Computed values

Crystal & System & Method & Remark & ¹⁷O principal hyperfine coupling constant (smallest in magnitude) [MHz] & Oxygen-17 hyperfine interaction tensor eigenvalue with the middle absolute value [MHz] & Oxygen-17 hyperfine interaction tensor eigenvalue farthest from zero [MHz] & Core spin-polarisation contribution to A$_{iso}$(¹⁷O) [MHz] \\
\hline
ferroelectric orthorhombic HfO$_{2}$ & Zr-vacancy pair (ZrHf–VO), charge -1, spin 1/2, on the O site with 4 Hf at a mean 2.18 Å, about C1 symmetry, nucleus: O with 2 Hf at 2.01 to 2.08 Å and 1 Zr at 2.21 Å, 2.21 Å from the atom with the most spin & DFT-HSE06 & the electron may be partly the host's own & -4.50 & -4.73 & -16.2 & 2.55 \\